Calculations on ordered Hf<sub>0.5</sub>Zr<sub>2.5</sub>Rh<sub>2</sub>Cu (I4mm) with vdW-DF-cx (remark: doubtful: it includes the strain energy of another functional's geometry) yield an energy of mixing from Hf3Rh2Cu and Zr3Rh2Cu in the P4/mmm structure of 2.859 meV/atom.